First-principles data

formula & symmetry & method & result \\
\hline
Pt5Ag7 & P-3m1 & vdW-DF3-opt2 & volume per atom 16.1 Å3/atom \\
rhombohedral caesium hexafluorobromate (CsBrF$_{6}$) & R$\bar{3}$ & HSE06+D3 & computed energy band gap 5.40 eV \\
rhombohedral BiHgAs & R3m & rev-vdW-DF2 & formation enthalpy 0.07 eV atom⁻¹ \\
Mn3Sn2 & Pnma & r2SCAN & ρ$_{calc}$ 7.24 g/cm³; decomposition energy ΔE$_{d}$ (compound minus competing phases) -17 meV atom⁻¹; cohesive energy 3.30 eV atom⁻¹; density of states at the Fermi level 0.58 per eV per atom \\